DFT results

compound & method & remark & E$_{th}$ (thermochemical, 0 K) [eV] \\
\hline
gas-phase dissociative ionization e⁻ + TiCl4(PMe3) → TiCl3(PMe3) + Cl⁺ + 2 e⁻ & PBE0-D3(BJ)//ωB97X-D3(BJ) & not checked against measurements & 16.19 \\